fluorinated m-HfO2(-111) with 18.3 F/nm², reaction Hf* + 4 F* + 3 Sn(acac)2(g) → Hf vacancy + HfF(acac)3(g) + 3 SnF(acac)(g) at a top Hf atom (originally bonded to 6 F; already out on the surface, 6.3 Å from its lattice site), for a reconstructed variant of the surface, lateral cell area 1.31 nm² / HSE06-D3(BJ)//r²SCAN+rVV10 (remark: r2SCAN+rVV10 missed its lab check on which materials etch; the surface has many rebuilt forms, and lower ones may exist; the surface is metastable, as it has a lower form) / overall energy of reaction per atom etched: 1.53 eV
GaF3(01-12) at its sixfold site, reaction Ga* + 3 F* + 3 HNMe2(g) → Ga vacancy + Ga(NMe2)3(g) + 3 HF(g) at a top Ga atom (originally bonded to 6 F), 2.01 nm² cell / ωB97M-V//r²SCAN+rVV10 (remark: r2SCAN+rVV10 missed its lab check on which materials etch) / overall energy of reaction per atom etched: 5.80 eV